First-principles data

Compound & Space group & Method & Result \\
\hline
LiPdCrO4 & Imma & r²SCAN+U shifted to the HSE06 gap & RI at 589 nm (along a) 2.49; refractive index along the b axis at 589 nm 2.68; refractive index at 589 nm for light polarized along c 2.67 \\
C12H28N12O2 & P-1 & r²SCAN+rVV10 & energy above the convex hull 260 meV atom⁻¹; crystal binding energy relative to isolated atoms 4.19 eV/atom; ρ 1.42 g/cm³ \\
TlCuZrSe2S & Cmcm & r²SCAN shifted to the HSE06 gap & n∞ 3.18; optical permittivity ε_opt 10.1; n at 589 nm 3.61; birefringence Δn at long wavelengths 0.289; birefringence at 589 nm 0.895; threshold energy for direct absorption of 1 per micrometer 1.39 eV \\
Na8Fe2O7 & P21/c & r²SCAN+U & VB1–VB2 splitting in the spin channel of the VBM 0.00 eV \\